compound, symmetry, system, method, remark, result
nickel monoaluminide (NiAl), Pm-3m, "freestanding 1.07 nm thick membrane with (111) surface orientation, made, thickness 13 atomic layers, two Al-terminated surfaces, plus an ordered top-side Cl adlayer, areal density 7.1 at./nm², T = 300 K, I ∥ [1-21]", RPBE on rescaled r2SCAN geometries, not checked against measurements, ballistic conductance per width (Fermi level shifted by -0.2 eV) 10.6 G₀/nm; ballistic conductance per width (Fermi level shifted by -0.1 eV) 9.15 G₀/nm; ballistic conductance per width (Fermi level shifted by +0.1 eV) 10.2 G₀/nm; ballistic conductance per width (Fermi level shifted by +0.2 eV) 9.70 G₀/nm
bare Co(0001), -, "surface Co atom (bonded to 9 Co, and to Mo of the adsorbate; 0.1 Å below the adsorbate-free surface's top heavy atom) beside intact adsorbed MoO2Cl2, coverage 1.19 per nm²", RPBE ΔSCF on r2SCAN+rVV10 geometries, "its lab check passed, but had no case like this; partly dissociated, with a bond stretched by over 18%; its calibration, in a metal, may not carry over; at best metastable, as a reacted form is lower; about the mean of a spin-split line", "core-level Co 2p3/2 binding energy (from the Fermi level, calibrated to one measured line) 778.28 eV"
rutile titanium dioxide, P4_2/mnm, "W_Ti defect, charge +1, spin 1/2, about D2h symmetry, nucleus: Ti with 6 O at 1.94 to 2.00 Å, 3.6 Å from the atom with the most spin, mean of 4 alike", DFT-HSE06, hardly checked against measurements for such a metal, principal ⁴⁷Ti hyperfine value (smallest in size) -3.43 MHz; principal ⁴⁷Ti hyperfine value (middle in size) -3.54 MHz; principal ⁴⁷Ti hyperfine value (largest in size) -5.19 MHz; core-polarization part of the isotropic ⁴⁷Ti hyperfine coupling 1.16 MHz
amorphous Si3N4 surface with 4.3 NH2 nm⁻² and 4.3 NH nm⁻², -, "reaction N-H* + Hf(OiPr)4 → N-Hf(OiPr)3* + iPrOH (Hf(OiPr)4 = tetraisopropoxohafnium) at a full inhibitor layer of acetylacetone (enol) (bound by Hacac + NH2* → C5H7O2* + NH3; 3.4 per nm²), less one molecule per cell,, 10 Pa gas pressure, 1.16 nm² cell", transition-state theory on ωB97M-V//r2SCAN+rVV10, "not checked against measurements; crowded by its periodic images; from a constrained structure, not a true saddle; its edge-sharing tetrahedra may be unusually reactive; one patch of a glass that a learned potential made; the slab has a lower form; with estimated vibrations", "log10 of the net rate per site in s⁻¹, ignoring competing reactions (150 °C) -18.8; log10 of the net rate per site in s⁻¹, ignoring competing reactions (250 °C) -16.4; log10 of the net rate per site in s⁻¹, ignoring competing reactions (350 °C) -14.8"